Calculated properties

surface of dried amorphous SiO₂, with exposed Si atoms under strain and 1.4 free OH per square nanometre, O atom (in C5HF6O2; bonded to C) of reacted hexafluoroacetylacetone (enol) (split into C5HF6O2 (on Si) and H (on O)), coverage = 0.69/nm2
functional: r2SCAN on r2SCAN+rVV10 geometries
remark: one small patch, and a learned potential made the glass; the surface is metastable, as it has a lower form; other products may be lower
Bader charge of O (ground state): -1.10 e
Bader charge of O (with the core hole, counting its charge): -0.66 e
adsorbate's gain of Bader electrons with the core hole (which overstates the charge transfer): 0.07

Ir(111) with a quarter monolayer of O adsorbed at fcc hollows in a (2×2) pattern, intact adsorbed WCl5, coverage = 0.98/nm2
functional: r2SCAN on r2SCAN+rVV10 geometries
remark: a bond of the surface opens
work function with the adsorbate: 5.83 eV

gaseous IF4, name: iodine tetrafluoride
functional: ωB97M-V without VV10//ωB97X-D3(BJ)
remark: not checked against measurements
mean static electronic polarizability: 6.39 Å³

elementary step CCHCHCHCHC_ad → 2 CHCHC_ad on Si-terminated Mo₃Si(110)
functional: harmonic transition-state theory on rev-vdW-DF2
remark: this method missed its lab check on barriers
log10 of the forward rate constant in s⁻¹ (200 °C): 1.2
log10 of the forward rate constant in s⁻¹ (300 °C): 3.3
log10 of the forward rate constant in s⁻¹ (400 °C): 4.8
log10 of the backward rate constant in s⁻¹ (300 °C, per site at unit coverages): -2.1

monoclinic HfO2 (P21/c), B on Hf's site, net spin 2 μB at charge +1 and 1 μB at charge 0
functional: DD-r2SCAN + one-dimensional multiphonon theory with HSE06 coupling
remark: it has rearranged away from the named sites; the same atoms are lower as another defect; the host also self-traps holes; from an extrapolated curve; near or past the s-wave limit, so it only shows fast capture; such values missed their lab check badly, and real capture can be far faster
direct multiphonon capture cross-section at 300 K (hole capture at charge 0): 1.4e-14 cm²

parallel bilayer of GaSe-type AlTe on InSe in AbbA CaaC stacking, atomic planes listed from the bottom, A/B/C for anions, layers strained to share one in-plane unit cell
functional: LDA
remark: not checked against measurements
valence band maximum relative to the vacuum above: -5.343 eV
conduction band minimum relative to the vacuum above: -4.260 eV

Na on Ta's site in amorphous TaC, mean over sites
functional: r2SCAN
remark: not checked against measurements; a learned potential made the glass; some hops end in hardly any well; some hops differ from the host atom's; only 2 sites gave a value; sites were chosen for an easy hop of the host's atom
activation energy of the vacancy hop relative to Ta's own (barrier difference less binding): -1.07 eV

Mo cluster with 4 atoms on Ru(0001), unreacted with the surface
functional: RPBE
remark: the same calculation in r2SCAN+rVV10 missed its lab check
energy of the heaped or upright form less the flat-lying form: 0.83 eV